First-principles data

monoclinic C2 N3 Ti8 [C2/m], under 12 GPa by WC -> density of states within about 0.4 eV of the Fermi energy 0.492 states/eV per atom
Ti4CoS8 [C2/m] by hybrid DFT (HSE06) -> density of states within about 0.4 eV of the Fermi energy 0.218 states/eV per atom, spin polarization near E_F -34.25 %, largest single-site spin moment (m_max) 1.963 μ_B
monoclinic Ag3 Au1 Zn1 [Cm] by DFT (r2SCAN) -> density of states within about 0.4 eV of the Fermi energy 0.260 states/eV per atom
triclinic C3 Mo1 Ta1 Ti2 [P1] by r2SCAN+D3(BJ)-ATM -> density of states within about 0.4 eV of the Fermi energy 0.391 states/eV per atom
tetragonal Co4 Sb1 Sc5 [P4/mmm], spins antiparallel between neighbouring (110) planes by PBEsol+SOC (remark: doubtful) -> density of states within about 0.4 eV of the Fermi energy 0.583 states/eV per atom, largest single-site spin moment (m_max) 0.005 μ_B, total energy with respect to the ferromagnetically initialised solution -2.42 meV per Co atom
Ag2BiGaSe4 [P-1], C2/m order by DFT (PBEsol) -> density of states within about 0.4 eV of the Fermi energy 0.264 states/eV per atom
triclinic Co1 Ir3 La18 Ni2 [P-1] by DFT (PBEsol) -> density of states within about 0.4 eV of the Fermi energy 1.253 states/eV per atom
monoclinic Ge1 Ni4 Si3 Zr4 [Pm] by DFT (r2SCAN) -> density of states within about 0.4 eV of the Fermi energy 0.427 states/eV per atom